r2SCAN+rVV10 run on amorphous InGaZnO4, one H2 molecule, at one cell's lowest site, centred 2.04 Å from the nearest atom of the undisturbed glass, closest contact H to O 1.99 Å (remark: not checked against measurements; a learned potential made the glass; bonds of the glass change; for the intact gas, which may also react with the glass) finished: solution energy (relative to the free gas, negative if bound) = 0.23 eV, zero-point energy (ZPE) contribution to the energy of solution = 0.17 eV
transition-state theory on r2SCAN+rVV10 run on amorphous SiO2 (4.1 OH/nm²), etch step (*O)2SiF2 + HF(g) + H2O(g) → (*O)SiF3 + *OH + H2O(g) (HF breaking the Si-O back bond, with H2O as the proton's relay; once the site has reacted with 1 HF), at a site where one Si atom starts bonded to F at 1.57, F at 1.57, O at 1.61, O at 1.61 Å, 1.45 nm² cell (remark: this method missed its lab check on barriers; one patch of a glass that a learned potential made; one site of one small amorphous model; the surface is metastable, as it has a lower form) finished: log10 of the kinetic constant in s⁻¹ for the adsorbed molecule passing over the barrier at 25 °C = -0.6, log10 of the kinetic constant in s⁻¹ for the adsorbed molecule passing over the barrier at 250 °C = 4.5, log10 of the kinetic constant in s⁻¹ for the adsorbed molecule passing over the barrier at 600 °C = 7.2
r2SCAN+rVV10//rev-vdW-DF2 run on the reaction CH3CH* → CH3* + CH* on Si-terminated ZrSi2(021) (axes c < a < b) (remark: the same calculation in rev-vdW-DF2 missed its lab check) finished: activation energy (E_a) relative to the adsorbed reactant state = 2.10 eV
HSE06 hybrid DFT run on diamond cubic Si (Fd-3m), In on Si's site next to interstitial Si, in its lowest form at each charge finished: change in defect formation energy at -1.5% volumetric strain under hydrostatic deformation, charge state +1, Fermi level at the VBM = 195 meV, change in defect formation energy at +1.5% volumetric strain under hydrostatic deformation, charge state +1, Fermi level at the VBM = -190 meV, E_f(ε) − E_f(0) for charge state q = +1 with E_F at the VBM, biaxial strain ε = -2% in the (001) plane, most favorable orientation = 407 meV, E_f(ε) − E_f(0) for charge state q = +1 with E_F at the VBM, biaxial strain ε = +2% in the (001) plane, most favorable orientation = -165 meV, strain-induced shift in formation energy for the lowest-energy defect orientation, uniaxial stress along [110], -1% strain, q = +1, E_F = E_VBM = 110 meV, strain-induced shift in formation energy for the lowest-energy defect orientation, uniaxial stress along [110], +1% strain, q = +1, E_F = E_VBM = -74 meV
RPBE//r2SCAN+rVV10 run on chlorine-modified β-Si3N4(10-10), obtained from the clean surface by replacing 1.5 N/nm² with 3 Cl apiece, 1.32 nm² cell (remark: a rebuilt layer, which a real surface needn't reach) finished: ΔE_vac vs. the unmodified surface (referenced to the potential deep in the slab) = -0.03 eV
DD-PBE0 run on F_O in a-Ga2O3, at an O site originally bonded to Ga at 1.86 Å, Ga at 1.86 Å, Ga at 1.89 Å, Fermi level at the conduction band minimum, against ½F2 and ½O2 (remark: a learned potential made the glass; not checked against measurements; one site in one model; may include the glass's own relaxation) finished: E_form, charge state +1 = 1.30 eV, E_form, charge state -1 = 0.18 eV
r2SCAN meta-GGA run on Ge dangling bond backed by two Si and one Ge near the interface of SiO2 on relaxed Si0.5Ge0.5(001), 0.9 Å into the Si0.5Ge0.5 from interface 1, total charge 0, reaction: Ge• + H2O → Ge-OH + H (remark: one path at one site in one model; the released atom ends up bonded, not free; the products have a lower arrangement; not checked against measurements) finished: reverse activation energy = 0.44 eV, energy of reaction (final minus initial state) = 0.49 eV
r2SCAN+rVV10 run on Ta(NMe2)5 adsorbed on bare RuAl(110), coverage 1.00 per nm², intact (remark: at best metastable, as a reacted form is lower in r2SCAN+rVV10) finished: maximum adsorption-induced C–N bond length change = 0.027 Å
harmonic transition-state theory on optB88-vdW//rev-vdW-DF2 run on elementary step CO2* + * → CO* + O* on Ir(211) (remark: the same calculation in rev-vdW-DF2 missed its lab check on barriers) finished: log10(k_1/s⁻¹), forward step, T = 200 °C = 8.6, log10(k_1/s⁻¹), forward step, T = 300 °C = 9.3, log10(k_1/s⁻¹), forward step, T = 400 °C = 9.8, 300 °C reverse rate constant per site at unit coverages, log10(k/s⁻¹) = -2.4, log10 of the reactive sticking coefficient at 300 °C = -1.1
scalar-relativistic r2SCAN run on an isolated pair of neutral Li and Cl atoms, lowest electronic state found finished: HOMO energy at 1.2 Å = -5.61 eV, HOMO energy at 1.3 Å = -6.22 eV, HOMO energy at 1.4 Å = -6.61 eV, HOMO energy at 1.5 Å = -6.84 eV
DFT (PBEsol) run on CaNi2Si2 (I4/mmm) (remark: not checked against measurements) finished: ρ₀λ product along a (constant mean free path approximation) = 8.67 ×10⁻¹⁶ Ω m², product of bulk resistivity and electron mean free path for current along c, with constant mean free path = 11.1 ×10⁻¹⁶ Ω m², ρλ averaged over directions at constant λ = 9.34 ×10⁻¹⁶ Ω m²
DFT-LDA run on polar orthorhombic HfO2 (space group Pca2₁), (101) film at -1% biaxial strain, uniform polarization reversal with oxygen crossing the cation planes, through Pbcm (remark: not checked against measurements) finished: ferroelectric switching energy barrier = 158.4 meV per formula unit, spontaneous polarization P_s (half the switched charge along c) = 66.6 μC cm⁻²
transition-state theory on r2SCAN+rVV10 run on bare Ru(0001) surface, (cyclopentadienyl)tris(dimethylamido)hafnium adsorbed on a full inhibitor layer of 1,3-dimethylimidazol-2-ylidene (bound by IMe → C5H7N2* + ½ H2; 3.8 per nm²), 1.57 nm² cell (remark: not checked against measurements; with estimated vibrations) finished: 150 °C rate constant for desorption as the intact molecule, as log10(k/s⁻¹) = 12.1
LDA on r2SCAN+rVV10 geometries run on a free-standing (101) film of 6 cation layers cut from rutile (P42/mnm) TiO2, 2×1 cell, with 2 HCl taken up on each face per 50 Å² cell (remark: not checked against measurements; these methods wrongly put other TiO2 phases below rutile) finished: energy relative to bulk rutile (P42/mnm) and isolated HCl at 0 K = 43.5 meV per cation
HSE06 (partly with r2SCAN force constants) + T-matrix and Boltzmann transport run on wurtzite AlN (P63mc), interstitial H, charge +1, no free-carrier scattering, averaged over directions (remark: the same calculation in r2SCAN missed its lab check on dopants that give free carriers; the defect's scattering is probably a little low; rough, as an atom is too loosely held to be harmonic) finished: phonon thermal conductivity at 300 K and a defect density of 1 × 10¹⁷ cm⁻³ = 338 W/mK, k_L (300 K, defect conc. 1e18 cm⁻³) = 321 W/mK, phonon thermal conductivity at 300 K and a defect density of 1 × 10¹⁹ cm⁻³ = 259 W/mK, phonon thermal conductivity at 300 K and a defect density of 1 × 10²⁰ cm⁻³ = 133 W/mK, 300 K lattice thermal conductivity at a defect density of 1E21 cm-3 = 46.9 W/mK
ωB97M-V/SMD//B3LYP-D4 run on Si–O bond cleavage in the silicon oxynitride cluster model Si(NHSiH3)2(OH)-OSiH3 by H3PO4 in aqueous solution, 3 further explicit waters, etchant at 1 mol/L, associative path (remark: this method missed its lab check) finished: in vacuo electronic energy contribution to the free energy of activation at 25 °C = -44.1 kJ/mol, implicit solvation contribution to the free energy barrier at 25 °C = 6.8 kJ/mol, ZPE correction to the activation free energy at 25 °C = 26.8 kJ/mol, thermal enthalpy contribution to the Gibbs free energy of activation at 25 °C = -8.6 kJ/mol, −TΔS‡ at 25 °C = 78.5 kJ/mol